DFT results

CoZrHfAs (P21/m), (1 0 0) surface, 9.9 Å thick by DFT-r2SCAN => calculated band gap 0.00 eV
AlBNP (Pmc21), neutral antisite boron on the aluminum sublattice, pure-element reservoirs, 64-atom supercell by DFT-HSE06 (remark: doubtful: it includes the strain energy of another functional's geometry) => formation energy 2.00 eV
SnAu, (110)-oriented slab, about 15 Å thick, with nickel in place of the outermost gold by DFT-PBEsol => density of states within about 0.2 eV of the Fermi level 0.530 states/eV per atom
KNa2VSe4, (100) film, about 11 Å thick (on the ordered crystal's own axes), with S for the outermost Se by DFT-r2SCAN => calculated band gap 1.37 eV